First-principles data

When an O atom (in C9H17HfN2O3; bonded to O and C; accepting an H bond from O) of the adsorbed product of the step O-Hf(C5H5)(NMe2)2* + O3 → O-Hf(NMe2)2(C5H5O3)* (earlier: HfCp(NMe2)3 binds at O-H and loses NMe2 as HNMe2) on (101)-oriented α-cristobalite SiO₂ with a single-silanol surface concentration of 4.9 × 10¹⁴ cm⁻² (at a coverage of 0.61/nm²) is calculated with r²SCAN ΔSCF on r²SCAN+rVV10 geometries (remark: its lab check passed, but had no case like this; the product may have lower forms), the initial-state part of the O 1s shift (relative to the substrate's own line) is 1.86 eV.